Computed values

fragmentation of surface-bound Ru(CO)₅ into Ru(CO)₄ and CO adsorbates on Al-terminated RuAl(100) after preadsorption of 16.1 × 10¹⁴ H atoms/cm², slab area 1.61 × 10⁻¹⁴ cm² per cell | harmonic transition-state theory on r²SCAN+rVV10//rev-vdW-DF2 (remark: the same calculation in rev-vdW-DF2 missed its lab check on clean surfaces' barriers; any barrier to entering the layer is left out; may be too fast, as any rise to the separated fragments isn't counted) | log10(reaction probability per collision from the gas) at 300 °C, site blocking by the layer ignored: 0.0
F at the fcc Ir Σ5 (310)[001] symmetric tilt GB, most stable interstitial site that displaces no host atom, one solute atom per 0.94 nm² | DFT (r2SCAN) (remark: this method missed its lab check) | E_seg relative to a substitutional site in bulk Ir (negative if bound): -0.74 eV
GaN(10-10), with one NH2 on each top Ga and one H on each top N, O atom (in CO; bonded to C; accepting an H bond from N) of reacted CO (turned into CH2NO (with NH2 from the slab, on Ga)), coverage 1.01 per nm² | r²SCAN ΔSCF on r²SCAN+rVV10 geometries (remark: not checked against measurements; other products may be lower) | O 1s XPS chemical shift referenced to the O atom bonded to C in the free CO molecule: -7.29 eV | O 1s binding-energy shift excluding final-state relaxation, relative to O bound to C in gaseous CO: -3.82 eV | final-state term of ΔBE(O 1s) vs. gas-phase CO (reference O bonded to C): -3.47 eV
transition-state structure for N diffusing into ScSi(010) (Sc termination), axes c < a < b, the most weakly bound atom of an adsorbed layer of 10.3 N atoms/nm² (6 per cell), with the others left on the surface, between its most stable site on the surface and that up to 2.15 Å deep | rev-vdW-DF2 | height of N relative to the top atomic plane of the clean surface: -1.78 Å | shortest N–Si distance: 1.81 Å | shortest N–Sc distance: 2.15 Å | d(N–N) to the nearest other atom of the adlayer: 3.16 Å | q_Bader(N): -2.07 e
N₂ adsorbed on the clean m-HfO₂(001) surface, molecular adsorbate, areal density 0.95 nm⁻² | r²SCAN+rVV10 (remark: the surface is metastable, as it has a lower form) | total Bader charge summed over the adsorbate atoms, net of nuclear charge: -0.02 e | vacuum level shift upon adsorption: -0.27 eV
bond-breaking step RhH(CO)₄* → Rh(CO)₄* + hydrogen adatom on rhodium (111) with a preadsorbed CO density of 7.9 nm⁻², slab area 1.01 × 10⁻¹⁴ cm² per cell | harmonic transition-state theory on optB88-vdW//rev-vdW-DF2 (remark: the same calculation in rev-vdW-DF2 missed its lab check on clean surfaces' barriers; a bond is so stretched that an adsorbate may be little more than its pieces; a ligand is bound by another atom than usual; a pose with a barely broken bond is lower; an adsorbed state may be short-lived; only an estimate, as no saddle converged; may be too fast, as any rise to the separated fragments isn't counted) | log10(kf/s⁻¹) at 200 °C: 13.0 | log10(kf/s⁻¹) at 300 °C: 13.1 | log10(kf/s⁻¹) at 400 °C: 13.1
Si₄O₅N₂ with an amorphous structure, reaction Si-N + HBr → Si-Br + H-N of one molecule with one Si-N bond, for cleavage of one 1.62 Å bond selected for a low transition-state energy, where the attacked Si has 4 N neighbors and the departing N has 2 Si neighbors, with an Si–N–Si angle of 142° | r²SCAN on r²SCAN+rVV10 geometries (remark: the same calculation in r2SCAN+rVV10 missed its lab check on reaction energies; a learned potential made the glass; the attacked bond doesn't fully break) | net reaction energy E_rxn (reference: molecule in vacuum and empty glass matrix, negative values favorable): -0.35 eV
Si(001)-(2×1):H with non-rebonded SB steps, reaction Ge2H6(g) + H* → GeH3* + GeH4(g) (exchange with a surface group; the molecule's Ge atom gives one of its own H atoms to the leaving group, and takes the surface's) at a surface Si atom at a step's edge, slab model with a 4.73 nm² lateral cell | rev-vdW-DF2//r²SCAN+rVV10 (remark: not checked against measurements) | forward barrier, highest climb from a minimum to a saddle point: 1.40 eV | reverse activation barrier, largest minimum-to-saddle rise: 1.27 eV
hexagonal MoSi₂ (space group P6₂22, No. 180), C40 phase, pure shear stress on the (0001) plane in the [1̄21̄0] direction | DFT (r2SCAN) (remark: treated as a metal, though r2SCAN gives it a small gap) | strain along the plane normal under 24.5% shear: 5.4 %
dissociation of adsorbed SiH₂I₂ into adsorbed SiH₂I and I on the Co/Si-terminated CoSi₂(110) surface | rev-vdW-DF2 (remark: it probably has a faster way to split) | length of the breaking Si-I bond in the transition state: 2.64 Å | magnitude of the imaginary vibrational wavenumber at the saddle point, slab kept rigid: 36 1/cm | total net Bader charge of the adsorbed species in the TS geometry: -0.06 e | zero-point energy correction to the forward activation energy: -0.03 eV
B4 ZnO, nearest-neighbor Ag(Zn)–Liᵢ pair, charge +1, spin 1/2, about Cs symmetry, nucleus: O with 3 Zn at 1.95 to 1.99 Å and 1 Ag at 2.03 Å, 2.03 Å from the atom with the most spin | r²SCAN on HSE06 geometries (remark: in a test radical the isotropic part was over 25% off the all-electron value) | Fermi contact hyperfine coupling a_iso of ¹⁷O: -26.7 MHz | anisotropic ¹⁷O hyperfine coupling constant b (A∥ = a + 2b): -26.6 MHz
non-crystalline In–Ga–Zn oxide with [In]:[Ga]:[Zn] = 1:2:1, O atom (bonded to 2 In, 1 Ga and 1 Zn; 3.98 Å from the defect) at interstitial H (charge +1; as a hydroxyl; nearest metals Zn at 2.3 Å, In at 2.4 Å, Ga at 2.6 Å, In at 2.6 Å and Ga at 2.8 Å) | DFT (r2SCAN) (remark: such values missed their lab check; a learned potential made the glass; the sign means little, as η is near 1) | ¹⁷O quadrupolar coupling constant C_Q: -2.74 MHz | asymmetry ηQ of the quadrupole coupling tensor: 0.92
amorphous Ga-Zn oxide (Ga:Zn = 2:1), O atom (bonded to 2 Ga and 1 Zn; 2.16 Å from the defect) at an O vacancy with one H 3.6 Å away (charge -1; as H on metal; the missing O was bonded to 2 Ga and 1 Zn; the metals nearest to the vacant site are Ga at 1.5 Å, Ga at 1.6 Å, Zn at 2.1 Å, Ga at 3.2 Å and Ga at 3.2 Å) | DFT (r2SCAN) (remark: such values missed their lab check; a learned potential made the glass; metals trap two of the electrons; includes a lasting rearrangement of the glass; the sign means little, as η is near 1) | ¹⁷O quadrupolar coupling constant C_Q: -3.84 MHz | asymmetry ηQ of the quadrupole coupling tensor: 0.99
H elimination from Mo((CH₃)₃CN)2Cl₂* to Mo(CH₃C(CH₂)(CH₃)N)((CH₃)₃CN)Cl₂* + H* on the Al-covered (14.3 per nm²) (110) face of molybdenum, slab area 1.75 × 10⁻¹⁴ cm² per cell | RPBE//rev-vdW-DF2 | transition-state level on the energy profile, with the gas-phase reactant as zero: 1.06 eV
hydroxylated cubic bixbyite In₂O₃(111) with 3.4 bridging OH groups per nm², reaction O-InMe2* + O3 → O-InMe(OOOMe)* (oxidant's insertion; following O-H* + InMe3 → O-InMe2* + CH4; the grafted In is bonded to one O and one OH of the surface), slab model with a 1.78 nm² lateral cell | transition-state theory on r²SCAN+rVV10 (remark: not checked against measurements; a barrierless path may exist; one determinant describes ozone poorly; the saddle may be that of another motion; the surface has already gained unpaired spins) | log k (base 10, s⁻¹) referenced to the adsorbed state, T = 100 °C: 10.3 | log k (base 10, s⁻¹) referenced to the adsorbed state, T = 200 °C: 10.8 | log k (base 10, s⁻¹) referenced to the adsorbed state, T = 300 °C: 11.1 | log k (base 10, s⁻¹) referenced to the adsorbed state, T = 400 °C: 11.3
gaseous c-Si6H12, name: cyclohexasilane | G0W0@ωB97X-D3(BJ)//ωB97X-D3(BJ) | binding energy of occupied level 7, counted from the highest, with levels of like energy grouped: 13.0 eV | binding energy of occupied level 8, counted from the highest, with levels of like energy grouped: 13.0 eV | binding energy of occupied level 9, counted from the highest, with levels of like energy grouped: 15.7 eV | binding energy of occupied level 10, counted from the highest, with levels of like energy grouped: 16.4 eV | binding energy of occupied level 11, counted from the highest, with levels of like energy grouped: 18.1 eV | binding energy of occupied level 12, counted from the highest, with levels of like energy grouped: 19.2 eV
amorphous SiO₂ with a surface OH density of 4.1 nm⁻², band of the bend of OH bonded to Si (mixed with the Si-O stretch of O bonded to Hf and Si; Si-O stretch of OH bonded to Si; the higher in wavenumber of 2 such; one mode per cell) at the reacting site after the step O-H* + (O)2Hf(C5H5)(NMe2)* → (O)3Hf(C5H5)* + HNMe2 (earlier: HfCp(NMe2)3 binds at O-H and loses NMe2 as HNMe2, then the grafted group loses NMe2 as HNMe2 to another O-H), computational cell 1.5 nm² in area | rev-vdW-DF2 (remark: not checked against measurements; one small patch, and a learned potential made the glass; the product may have lower forms) | IIR per cell (E ⊥ surface): 370 km/mol
Mg_Ga defect near the interface between amorphous Al₂O₃ and the amorphous InGa₃Zn₂O₈ beneath it, 0.3 Å deep in the a-InGa₃Zn₂O₈ layer measured from interface 1, bonded to 4 O | TASK (remark: one site in one model; the glass itself may hold the carrier; the same calculation in HSE06 missed its lab check) | defect level (0/-1) above EV of a-InGa₃Zn₂O₈: 0.17 eV
C diffusion along the coincidence interface of Mo(001) with TiN(001), matched at 8:9 surface cells, rotated by 45°, TiN strained by -0.7% and -0.7% | DFT (PBEsol) (remark: the same calculation in r2SCAN missed its lab check; an idealized interface) | substitutional carbon energy relative to the most stable carbon state there: 1.61 eV | relative energy of interstitial C, referenced to the most stable C state there: 0.00 eV
adsorbed zinc cluster of 5 atoms on the clean Ta-terminated θ-TaN(0001) surface, minimum-energy configuration found, non-reacted with the surface | DFT (PBEsol) (remark: the same calculation in r2SCAN+rVV10 missed its lab check; a larger cell may hold a lower, longer shape) | average adatom–adatom binding energy per atom of the cluster, isolated-adatom reference (positive = attractive): 0.05 eV | energy required to detach a single atom from the cluster onto the bare surface as an isolated adatom: 0.23 eV | energy per atom relative to the bulk metal: -0.53 eV | E_bind per atom, free-atom reference (positive = stable): 2.12 eV | fragmentation energy into adsorbed clusters of 3 and 2 atoms: 0.30 eV
amorphous InGaZnO4 (cooled at 3 K/ps), O atom (bonded to 3 Ga at 1.82 to 2.01 Å), defect-free, quenched sample 6 | r²SCAN with semicore states (remark: such values missed their lab check; a learned potential made the glass) | ¹⁷O quadrupolar coupling constant C_Q: 4.79 MHz
β-Si₃N₄(0001) (6.0 NH₂/nm², 6.0 NH/nm²), C atom (in a molecule with no bond to the surface; bonded to 3 H and C; one of 3 alike) of intact adsorbed dicobalt hexacarbonyl tert-butylacetylene, surface coverage 0.67 nm⁻² | r²SCAN ΔSCF on r²SCAN+rVV10 geometries (remark: its lab check passed, but had no case like this) | C 1s core-level binding energy (CLBE, from the surface's pre-adsorption vacuum level, aligned to one measured peak): 289.54 eV
single Ni adatom on bare rutile TiO2(110), not reacted with the substrate | DFT (PBEsol) (remark: the same calculation in r2SCAN+rVV10 missed its lab check; depends on the slab's thickness) | atomic binding energy to the surface, referenced to the atom in vacuum (positive if bound): 3.18 eV
cubic Ni (space group Fm3̄m, No. 225), nearest-neighbor Mn(Ni)–v(Ni) pair, in the most stable geometry along its diffusion pathway | DFT (PBEsol) (remark: a rival form or path lies close; the same calculation in RPBE missed its lab check) | Ω_rel: -2.0 Å^3